Computed values

At the PBEsol ΔSCF on r2SCAN+rVV10 geometries level, a surface O atom (bonded to Si, and to Hf of the adsorbate; 0.7 Å below the adsorbate-free surface's top heavy atom) beside reacted Hf(OEt)4 (split into C6H15HfO3 (on O) and C2H5O (on Si)) on a-SiO$_{2}$ with OH coverage of 4.1 nm⁻² (coverage 0.34 per nm²) (remark: its lab check passed, but had no case like this; one small patch, and a learned potential made the glass; the surface is metastable, as it has a lower form; other products may be lower) shows a core-level O 1s binding energy (from the vacuum level of the adsorbate-free surface, calibrated to one measured line) of 536.19 eV and a core-level O 1s binding-energy shift (relative to the substrate's own line) of -1.98 eV.
At the r2SCAN ΔSCF on r2SCAN+rVV10 geometries level, a surface O atom (bonded to H and 2 Hf; donating an H bond to Cl; 0.1 Å above the adsorbate-free surface's top heavy atom) beside reacted HCl (split into Cl (on Hf) and H (on O)) on HfO$_{2}$(001) (monoclinic, clean surface) (coverage 0.95 per nm²) (remark: its lab check passed, but had no case like this; the surface is metastable, as it has a lower form; other products may be lower) shows a core-level O 1s binding energy (from the vacuum level of the adsorbate-free surface, calibrated to one measured line) of 537.52 eV, a core-level O 1s binding-energy shift (relative to the substrate's own line) of 1.48 eV, an initial-state part of the O 1s shift (relative to the substrate's own line) of 0.44 eV and a final-state (screening) part of the O 1s shift (relative to the substrate's own line) of 1.04 eV.